{"formula": "cubic iron vanadium germanide (Fe2VGe)", "sg": "Fm-3m, No. 225", "xc": "r2SCAN", "mean Bader basin volume V_Bader of Fe [Å^3]": 11.7, "mean Bader basin volume V_Bader of V [Å^3]": 9.7, "mean Bader basin volume V_Bader of Ge [Å^3]": 14.3}
{"formula": "Ba2MnUO6", "sg": "Fm-3m", "xc": "r2SCAN+U", "mean Bader basin volume V_Bader of Ba [Å^3]": 23.2, "mean Bader basin volume V_Bader of Mn [Å^3]": 9.4, "mean Bader basin volume V_Bader of U [Å^3]": 13.6, "mean Bader basin volume V_Bader of O [Å^3]": 13.9}
{"formula": "Y3MnCo8", "sg": "R3m", "xc": "r2SCAN", "EFG tensor eigenvalue V_zz for Mn [×10²¹ V/m²]": 0.29, "EFG asymmetry parameter η at the Mn site": 0.00, "absolute value of eQV_zz/h at the manganese nucleus [MHz]": 2.34, "highest zero-field quadrupole resonance frequency of the Mn nuclei [MHz]": 0.701}
{"formula": "Cr4GeSe8", "sg": "F-43m", "xc": "r2SCAN", "distance between the nearest germanium and selenium atoms [Å]": 2.44, "distance between the nearest chromium and selenium atoms [Å]": 2.46}
{"formula": "rhombohedral lithium nickel chromium sulfide (Li3NiCr3S8)", "sg": "R-3m, No. 166", "xc": "r2SCAN shifted to the HSE06 gap", "RI at 589 nm (polarization ⊥ c)": 3.36, "refractive index along the c axis at 589 nm": 2.62}
{"formula": "monoclinic Ti(PO4)F", "sg": "C2/c, No. 15", "xc": "r2SCAN", "hole mass 13° off the a-axis [mₑ]": 3.8, "hole effective mass along [010] [mₑ]": 3.9, "hole eff. mass (13° from ab-plane normal) [mₑ]": 12}
{"formula": "Sr3Rh2Bi4", "sg": "C2/m", "xc": "r2SCAN+rVV10", "plasma frequency ω_p [eV]": 2.32, "rms electron group velocity at E_F [×10⁵ m/s]": 3.71, "figure of merit ρ_0λ [×10⁻¹⁶ Ω m²]": 36.6, "ħω_p,min [eV]": 1.14, "max. plasma freq. [eV]": 3.21, "ρλ product along the best axis [×10⁻¹⁶ Ω m²]": 19.4}
{"formula": "monoclinic Cs-Tl-Pb compound CsTlPb", "sg": "Cm, No. 8", "xc": "r2SCAN", "number of 5p electrons per cesium atom in filled states": 5.9, "centroid of the occupied Cs 5p PDOS (E_F = 0) [eV]": -10.28, "number of 6s electrons per thallium atom in filled states": 1.6, "centroid of the occupied Tl 6s PDOS (E_F = 0) [eV]": -5.89, "number of 6p electrons per thallium atom in filled states": 1.7, "centroid of the occupied Tl 6p PDOS (E_F = 0) [eV]": -2.31}
{"formula": "monoclinic lanthanum copper silicide (La3Cu7Si4)", "sg": "C2/m, No. 12", "xc": "r2SCAN", "avg. Im ε_inter for λ from 800 to 2500 nm": 33}
{"formula": "monoclinic MgVP2O7", "sg": "P21/c, No. 14", "xc": "r2SCAN+U", "average volume per atom [Å^3/atom]": 11.2}
{"formula": "BaPd3Rh4O12", "sg": "Im-3", "xc": "r2SCAN", "E_f [eV per atom]": -1.02}
{"formula": "orthorhombic Ca-Pd-Ag compound CaPd2Ag10", "sg": "Fmmm, No. 69", "xc": "r2SCAN", "EFG tensor eigenvalue V_zz for Ca [×10²¹ V/m²]": -0.62, "EFG asymmetry parameter η at the Ca site": 0.51, "absolute value of eQV_zz/h at the calcium nucleus [MHz]": 0.609, "highest zero-field quadrupole resonance frequency of the Ca nuclei [MHz]": 0.127, "EFG tensor eigenvalue V_zz for Pd [×10²¹ V/m²]": -4.89, "EFG asymmetry parameter η at the Pd site": 0.76}